FeCl2 in C2/m was studied in rev-vdW-DF2 (remark: not the ground state), where its minimum first-shell coordination distance d_min of Cl equals 2.449 Å and its longest Cl bond length in the first coordination shell equals 2.460 Å.

Within PBE+D3(BJ), zirconium tetrachloride in P2/c is found to have a minimum first-shell coordination distance d_min of Cl of 2.322 Å and a longest Cl bond length in the first coordination shell of 2.674 Å.